Simulation summary

Formula & Space group & Case & Method & Remark & Result & lab value \\
\hline
monoclinic GaIn₅P₆ & Cm, monoclinic & on the lattice of In5GaAs6 & DFT (PBE) & - & mean distance to the nearest neighbour 2.595 Å; mean distance from the P site to its 4 nearest neighbours 2.648 Å & - \\
monoclinic Pt₃TiSi₃Ge & Pm, monoclinic & - & DFT (PBEsol) & - & density of states within about 0.2 eV of the Fermi level 0.556 states/eV per atom & - \\
CuIn4 & I4/mmm & +3% uniaxial strain along [001] & DFT (PBE) & - & lattice constant a 3.269 Å; lattice constant c 22.27 Å; density 7.296 g/cm³; mean distance to the nearest neighbour 3.032 Å; shortest distance from In to its first shell of neighbours 2.874 Å; mean transverse strain -1.049 % & - \\
orthorhombic Ag & Cmcm, orthorhombic & - & GFN1-xTB (tight binding) & - & energy relative to the fcc structure 51.10 meV/atom & - \\
orthorhombic TiGeSi & Fdd2, orthorhombic & - & DFT (PBE) & - & volume 15 Å³ per atom & - \\
monoclinic GaIn₄P₅ & Cm, monoclinic & - & PET-OMat-S+D3(BJ) (machine-learned potential) & - & shear modulus (Hill average) 33.73 GPa; Young's modulus (Hill average) 86.69 GPa & - \\
orthorhombic NiMnCoFe & Pmmm, orthorhombic & -1% uniaxial strain along [100] & DFT (PBEsol) & - & density of states within about 0.2 eV of the Fermi level 1.399 states/eV per atom; mean Fermi velocity 2.537 10⁵ m/s; spin polarisation near the Fermi level 36.72 %; largest spin moment on one atom 1.624 μB; energy relative to the unstrained cell 0.656 meV/atom; uniaxial stress, positive in tension -2.012 GPa & - \\
Ge6C5 & C2/m & - & DFT (PBE) & doubtful: it includes the strain energy of another functional's geometry & formation energy 1.2 eV per atom & - \\
monoclinic TiSiC₂ & Cm, monoclinic & +0.8% biaxial strain in the (001) plane & DFT (PBE) & - & lattice constant a 37.16 Å; lattice constant b 3.235 Å; lattice constant c 5.574 Å; density 3.473 g/cm³; mean distance to the nearest neighbour 1.938 Å; shortest distance from C to its first shell of neighbours 1.871 Å & - \\
hexagonal Fe₄TaSc & P-6m2, hexagonal & spins ferromagnetic & DFT (PBEsol) & - & volume 13 Å³ per atom & - \\
monoclinic ZnMgO₂ & Cm, monoclinic & at 4 GPa & HSE06@PBE & - & calculated band gap 3.8 eV & Mg0.5Zn0.5O (alloy): band gap = 4.5 eV (film, metastable solid solution) \\
tetragonal Cd₃SnSe₂Te₂ & P4mm, tetragonal & - & optB88-vdW & doubtful: it includes the strain energy of another functional's geometry & formation energy -0.4 eV per atom & - \\